At the hybrid DFT (HSE06) level, In<sub>2</sub>Sc<sub>2</sub>Se<sub>3</sub>Te<sub>3</sub> [Pm] (at 4 GPa) shows a calculated band gap of 0.00 eV.